Computed values

Within r²SCAN+U, CrO₆Rh₃ (Pc, monoclinic) is found to have a magnetic moment of 0.00 μB per atom.
Within r²SCAN+rVV10, MgSe₆Ti₃ (P2₁/m, monoclinic) (remark: the magnetic order is undecided) is found to have a magnetic moment of 0.20 μB per atom.
Within DFT (r2SCAN), La2Rh3C2 (P63/mmc) is found to have a magnetic moment of 0.00 μB per atom.
Within r²SCAN+U+rVV10, CsFeI₃ (C2/c, monoclinic) is found to have a magnetic moment of 0.00 μB per atom.
Fe₃Ti₂V (P6₃/mmc, hexagonal) was studied in DFT (PBEsol) (remark: the magnetic order is undecided), where its magnetic moment equals 0.00 μB per atom.
Within DFT (r2SCAN), AgLa₂Nb (P-1, triclinic) (remark: the magnetic order is undecided) is found to have a magnetic moment of 0.29 μB per atom.
As₄Ga₃Mn (I-42m, tetragonal) was studied in DFT (r2SCAN), where its magnetic moment equals 0.50 μB per atom.
Within DFT (r2SCAN), CaSbSi₂ (P2/c, monoclinic) is found to have a magnetic moment of 0.00 μB per atom.
Within r²SCAN+rVV10, Ag₃Cl₆Ru (R-3, rhombohedral) is found to have a magnetic moment of 0.00 μB per atom.
B₂C₂Ca (I4/mcm, tetragonal) was studied in r²SCAN+rVV10, where its magnetic moment equals 0.00 μB per atom.
Within r²SCAN+U+rVV10, CdMn₂O₆U (P1, triclinic) is found to have a magnetic moment of 0.00 μB per atom.
Within r²SCAN+U, FeInHf2O6 (Pc) is found to have a magnetic moment of 0.00 μB per atom.
Within DFT (r2SCAN), La2MnIrN4 (P21/c) is found to have a magnetic moment of 0.00 μB per atom.
Within r²SCAN+rVV10, FeLiSSe (I2₁2₁2₁, orthorhombic) is found to have a magnetic moment of 0.00 μB per atom.
Within r²SCAN+rVV10, SiTe2Se2 (Pca21) is found to have a magnetic moment of 0.00 μB per atom.
Within DFT (r2SCAN), CaNb₃O₆ (Immm, orthorhombic) is found to have a magnetic moment of 0.00 μB per atom.